With r²SCAN+U, we obtain for tetragonal CaTaWO₆ [P4₂nm, #102] an averaged Ca self-IFC of 157 N/m, an averaged Ta self-IFC of 469 N/m, an averaged W self-IFC of 523 N/m and an averaged O self-IFC of 225 N/m. Calculations on triclinic Na₄PbO₄ [P1̄, #2] with r²SCAN yield an averaged Na self-IFC of 60 N/m, an averaged Pb self-IFC of 377 N/m and an averaged O self-IFC of 136 N/m. Calculations on orthorhombic ordered Cd₀.₅Zn₀.₅S [Pmc2₁, #26] with r²SCAN yield an averaged Cd self-IFC of 100 N/m, an averaged Zn self-IFC of 103 N/m and an averaged S self-IFC of 138 N/m. With r²SCAN, we obtain for cubic antiperovskite Ca₃SbN an averaged Ca self-IFC of 90 N/m, an averaged Sb self-IFC of 71 N/m and an averaged N self-IFC of 121 N/m. Calculations on orthorhombic MnSO₄ [Cmcm, #63] with r²SCAN+U yield an averaged Mn self-IFC of 126 N/m, an averaged S self-IFC of 1236 N/m and an averaged O self-IFC of 362 N/m. Calculations on ZrAl4C4 [P-3m1] with r²SCAN yield an averaged Zr self-IFC of 246 N/m, an averaged Al self-IFC of 250 N/m and an averaged C self-IFC of 271 N/m. With r²SCAN+U, we obtain for monoclinic AgMo₃O₆(PO₄)₂ [P2₁/m, #11] an averaged Ag self-IFC of 33 N/m, an averaged Mo self-IFC of 737 N/m, an averaged P self-IFC of 979 N/m and an averaged O self-IFC of 320 N/m. Calculations on monoclinic Cu₂CdSiTeS₃ [Cm, #8] with r²SCAN yield an averaged Cu self-IFC of 56 N/m, an averaged Cd self-IFC of 83 N/m, an averaged Si self-IFC of 246 N/m, an averaged Te self-IFC of 150 N/m and an averaged S self-IFC of 151 N/m. Calculations on ZrCoBi [F-43m] with r²SCAN yield an averaged Zr self-IFC of 170 N/m, an averaged Co self-IFC of 148 N/m and an averaged Bi self-IFC of 186 N/m. Calculations on CuScZrS4 [Imma] with r²SCAN yield an averaged Cu self-IFC of 61 N/m, an averaged Sc self-IFC of 139 N/m, an averaged Zr self-IFC of 162 N/m and an averaged S self-IFC of 130 N/m. With r²SCAN+U, we obtain for Y2ZnMnO6 [P21/c] an averaged Y self-IFC of 217 N/m, an averaged Zn self-IFC of 153 N/m, an averaged Mn self-IFC of 465 N/m and an averaged O self-IFC of 191 N/m. With r²SCAN+rVV10, we obtain for orthorhombic Nd₄N₂Te₃ [Pnma, #62] an averaged Nd self-IFC of 156 N/m, an averaged N self-IFC of 179 N/m and an averaged Te self-IFC of 76 N/m. With r²SCAN, we obtain for P2O5 [Fdd2] an averaged P self-IFC of 1025 N/m and an averaged O self-IFC of 427 N/m. Calculations on monoclinic Sc₃NiSi₃ [C2/m, #12] with r²SCAN yield an averaged Sc self-IFC of 130 N/m, an averaged Ni self-IFC of 123 N/m and an averaged Si self-IFC of 157 N/m. With r²SCAN+rVV10, we obtain for h-GaTe an averaged Ga self-IFC of 133 N/m and an averaged Te self-IFC of 111 N/m. With r²SCAN, we obtain for monoclinic YAgW₂O₈ [C2/m, #12] an averaged Ag self-IFC of 42 N/m, an averaged Y self-IFC of 193 N/m, an averaged W self-IFC of 796 N/m and an averaged O self-IFC of 256 N/m. Calculations on monoclinic NiCo(TeO₃)₂ [C2, #5] with r²SCAN+U yield an averaged Ni self-IFC of 190 N/m, an averaged Co self-IFC of 187 N/m, an averaged Te self-IFC of 446 N/m and an averaged O self-IFC of 211 N/m. With r²SCAN, we obtain for La6BiO12 [R-3] an averaged La self-IFC of 143 N/m, an averaged Bi self-IFC of 381 N/m and an averaged O self-IFC of 110 N/m. Calculations on trirutile CoTa₂O₆ with r²SCAN+U yield an averaged Co self-IFC of 151 N/m, an averaged Ta self-IFC of 446 N/m and an averaged O self-IFC of 228 N/m. Calculations on In2Ga4O9 [P-3c1] with r²SCAN yield an averaged In self-IFC of 299 N/m, an averaged Ga self-IFC of 255 N/m and an averaged O self-IFC of 220 N/m. With r²SCAN, we obtain for elpasolite-type Cs₂KAgF₆ an averaged Cs self-IFC of 26 N/m, an averaged K self-IFC of 68 N/m, an averaged Ag self-IFC of 377 N/m and an averaged F self-IFC of 77 N/m. Calculations on tetragonal Cs₂PdCl₄ [P4/mmm, #123] with r²SCAN+rVV10 yield an averaged Cs self-IFC of 32 N/m, an averaged Pd self-IFC of 221 N/m and an averaged Cl self-IFC of 75 N/m. With r²SCAN+rVV10, we obtain for rhombohedral Bi₂Ge₃Se₆ [R3m, #160] an averaged Bi self-IFC of 86 N/m, an averaged Ge self-IFC of 77 N/m and an averaged Se self-IFC of 75 N/m. With r²SCAN+rVV10, we obtain for monoclinic AuCrTe₄ [P2/m, #10] an averaged Au self-IFC of 143 N/m, an averaged Cr self-IFC of 138 N/m and an averaged Te self-IFC of 103 N/m. With r²SCAN, we obtain for cubic Co₂₁Sn₂B₆ [Fm3̄m, #225] an averaged Co self-IFC of 174 N/m, an averaged Sn self-IFC of 196 N/m and an averaged B self-IFC of 155 N/m. Calculations on monoclinic MnGeO₃ [C2/c, #15] with r²SCAN+U yield an averaged Mn self-IFC of 137 N/m, an averaged Ge self-IFC of 560 N/m and an averaged O self-IFC of 245 N/m. With r²SCAN, we obtain for tetragonal Y₃Si₆N₁₁ [P4bm, #100] an averaged Y self-IFC of 182 N/m, an averaged Si self-IFC of 596 N/m and an averaged N self-IFC of 383 N/m. Calculations on gamma-TiAl with r²SCAN yield an averaged Ti self-IFC of 145 N/m and an averaged Al self-IFC of 124 N/m. Calculations on rhombohedral ZnIn₄P₄S [R3m, #160] with r²SCAN+rVV10 yield an averaged Zn self-IFC of 77 N/m, an averaged In self-IFC of 152 N/m, an averaged P self-IFC of 178 N/m and an averaged S self-IFC of 106 N/m. With r²SCAN, we obtain for trigonal V₅S₆ [P3̄1c, #163] an averaged V self-IFC of 145 N/m and an averaged S self-IFC of 159 N/m. With r²SCAN, we obtain for tetragonal NdB₄ [P4/mbm, #127] an averaged Nd self-IFC of 176 N/m and an averaged B self-IFC of 292 N/m. Calculations on tetragonal CuGa₅Te₈ [P4̄2m, #111] with r²SCAN+rVV10 yield an averaged Cu self-IFC of 71 N/m, an averaged Ga self-IFC of 122 N/m and an averaged Te self-IFC of 112 N/m.